Formula	Symmetry	System	Method	Remark	E_form (EF at midgap) [eV]
Ga4AlSb5	R3m	Ga vacancy, site 3a at 0 0 0, in the growth that favours it most	r2SCAN+rVV10 with HSE06 band edges	further charges may be stable	1.57